Simulation summary

BaNiCu2 (R3m), neutral vacancy on the Ni sublattice, 32-atom cell by r2SCAN meta-GGA => density of states N(E) averaged over approximately E_F ± 0.4 eV 0.559 states/eV per atom
Zr2Sn (P63/mmc), substitutional Mo impurity at the Zr site (11-fold site), 1 in 24 by SevenNet-l3i5 (machine-learned potential) => substitutional energy 1.32 eV
Fe13Co2Pt (P4/mmm) by WC => density of states N(E) averaged over approximately E_F ± 0.4 eV 0.651 states/eV per atom, spin polarization around the Fermi energy -19.89 %, highest spin moment of any atom 2.661 μ_B
Ti4CuAl5 (P3m1), neutral vacancy on the Al sublattice (site 5 of 5), 40-atom cell, from the pure elements by MACE-MPA-0 (machine-learned potential) => ΔE_f 2.35 eV
AlPS4 (C2/m), sheet, 3 layers by HSE06+D3 => ionization potential (IP) 6.81 eV
Ti3MoPt (Cmcm), (001) slab, 8.8 Å film by PET-MAD-S 1.6 (machine-learned potential) => E_surf 2.37 J m⁻²
ZnAl2SnO6 (R3), neutral vacancy on the Al sublattice (site 1 of 2), 40-atom cell by mBEEF => total magnetic moment per cell 3 μ_B, highest spin moment of any atom 0.492 μ_B
Cu3Si, film with its surfaces parallel to the (0001) planes, about 8 Å thick, with Ag for the outermost Cu by r2SCAN meta-GGA => theoretical E_g 0.00 eV
Fe2O3 (R-3c) by DFT (PBEsol) => lattice constant a 4.711 angstrom, lattice constant c 13.21 angstrom
VWSn (I4/mmm), (101) slab, 12.5 Å film by DFT (PBEsol) => theoretical E_g 0.00 eV
Na2PtSe2 (Cmc21) by r2SCAN+rVV10 => volume 22.0 A^3/atom
Cu2SiTe3 (Cc), (010) slab, 12.5 Å film by HSE06 hybrid DFT => ionization potential (IP) 5.42 eV
AuSnBi2 (Pmmn) by optB88-vdW => theoretical E_g 0.00 eV
TiSn2PtS8 (P-3m1), substitutional In impurity at the Sn site, 1 in 6 by rev-vdW-DF2 => theoretical energy gap between occupied and unoccupied states 0.000 eV
In2GaP3 (Pmm2), substitutional As impurity at the P site (site 4 of 4), 1 in 12 by MACE-MPA-0 (machine-learned potential) => substitutional energy 0.04 eV
Fe2Ir3Zn (P4/mmm), (101) slab, 5.2 Å film by PBEsol+SOC => E_surf 2.49 J m⁻²
VNi8 (I4/mmm), (100) slab, 11.1 Å film by DFT (PBEsol) => net magnetic moment μ 0.27 Bohr magnetons per atom
MnHgC4N4S4 (P1), neutral C on the N site, 28-atom cell, from the pure elements by DFT (PBEsol) (remark: doubtful: it relaxed to a cell whose proportions differ from the given one's by over 8%) => ΔE_f 2.98 eV
RbSb (P212121), (001) slab, 19.1 Å film by r2SCAN meta-GGA => E_vac − E_CBM 1.25 eV
PtS2Cl2 (C2/m), isolated sheet, 1 layer by rVV10 => E_vac − E_CBM 6.26 eV
Ta6Nb (R-3), (11-20) slab, 12.3 Å film by HSE06 hybrid DFT => density of states N(E) averaged over approximately E_F ± 0.2 eV 1.085 states/eV per atom
Cd5ZnSe5Te (Pmm2), neutral vacancy on the Cd sublattice (site 3 of 5), 24-atom cell, from the pure elements by DFT (PBEsol) => ΔE_f 2.37 eV
Sn3Ge5Se5Te3 (Cm), As substituting for Se (site 1 of 4), 1 in 10 by HSE06 hybrid DFT => theoretical largest spacing between adjacent energy levels near the Fermi level 0.901 eV, theoretical energy gap between occupied and unoccupied states 0.000 eV
RhAl3S6 (R-3), (11-20) slab, 6.0 Å film by DFT (PBEsol) => E_surf 0.66 J m⁻²